Calculated properties

compound; symmetry; theory; result
La4FeSn; Immm; r2SCAN; "Sn 5s orbital occupancy per atom 1.4; E_F-referenced center of mass of the occupied Sn 5s partial DOS -7.13 eV; Sn 5p orbital occupancy per atom 2.9; E_F-referenced center of mass of the occupied Sn 5p partial DOS -1.88 eV"
C10H16O5; P-1; r²SCAN+rVV10; "C 2p orbital occupancy per atom 2.7; occupied C 2p band centre relative to the VBM -4.47 eV; H 1s orbital occupancy per atom 0.7; occupied H 1s band centre relative to the VBM -4.83 eV; O 2p orbital occupancy per atom 4.6; occupied O 2p band centre relative to the VBM -3.96 eV"
BaAgCuBr5; C2/c; r²SCAN+U+rVV10; "Ag 4d orbital occupancy per atom 9.7; E_F-referenced center of mass of the occupied Ag 4d partial DOS -3.27 eV; Ba 5p orbital occupancy per atom 6.0; E_F-referenced center of mass of the occupied Ba 5p partial DOS -12.52 eV; Cu 3d orbital occupancy per atom 9.7; E_F-referenced center of mass of the occupied Cu 3d partial DOS -2.41 eV"
RbMn3Sb5; P6/mmm; r²SCAN+rVV10; "Rb 4p orbital occupancy per atom 6.0; E_F-referenced center of mass of the occupied Rb 4p partial DOS -12.35 eV; Mn 3d orbital occupancy per atom 5.8; E_F-referenced center of mass of the occupied Mn 3d partial DOS -2.41 eV; Sb 5s orbital occupancy per atom 1.8; E_F-referenced center of mass of the occupied Sb 5s partial DOS -9.43 eV"
Ba7Sb3O2; I4/mmm; r²SCAN+rVV10; "Ba 5p orbital occupancy per atom 5.9; E_F-referenced center of mass of the occupied Ba 5p partial DOS -14.76 eV; Sb 5s orbital occupancy per atom 1.8; E_F-referenced center of mass of the occupied Sb 5s partial DOS -9.26 eV; Sb 5p orbital occupancy per atom 4.8; E_F-referenced center of mass of the occupied Sb 5p partial DOS -2.48 eV"
C5H6N4O; P2_1; r²SCAN+rVV10; "N 2p orbital occupancy per atom 3.5; occupied N 2p band centre relative to the VBM -4.62 eV"
Fe3Co3Si2; Pmmm; r2SCAN; "Fe 3d orbital occupancy per atom 6.8; E_F-referenced center of mass of the occupied Fe 3d partial DOS -2.92 eV; Co 3d orbital occupancy per atom 7.9; E_F-referenced center of mass of the occupied Co 3d partial DOS -2.51 eV; Si 3p orbital occupancy per atom 3.1; E_F-referenced center of mass of the occupied Si 3p partial DOS -5.03 eV"
Y2WMoC3; Cm; r2SCAN; "Y 4d orbital occupancy per atom 2.0; W 5d orbital occupancy per atom 4.7; Mo 4d orbital occupancy per atom 5.0; E_F-referenced center of mass of the occupied Mo 4d partial DOS -3.33 eV; C 2p orbital occupancy per atom 3.2; E_F-referenced center of mass of the occupied C 2p partial DOS -3.84 eV"
AlTi2V2N3; P6_3/mmc; r2SCAN; "N 2p orbital occupancy per atom 4.2; E_F-referenced center of mass of the occupied N 2p partial DOS -6.03 eV"
Sc4CoRh2; R-3m; r2SCAN; "Sc 3d orbital occupancy per atom 1.8; E_F-referenced center of mass of the occupied Sc 3d partial DOS -1.86 eV; Co 3d orbital occupancy per atom 7.9; E_F-referenced center of mass of the occupied Co 3d partial DOS -1.57 eV; Rh 4d orbital occupancy per atom 8.5; E_F-referenced center of mass of the occupied Rh 4d partial DOS -2.77 eV"
Tl4CeY3Se8; R-3m; r²SCAN+rVV10; "Y 4d orbital occupancy per atom 1.7; Se 4p orbital occupancy per atom 4.6; occupied Se 4p band centre relative to the VBM -3.02 eV"
Tl2Zr3OF12; R-3m; r2SCAN; "O 2p orbital occupancy per atom 4.9; occupied O 2p band centre relative to the VBM -2.26 eV; F 2p orbital occupancy per atom 5.6; occupied F 2p band centre relative to the VBM -3.48 eV"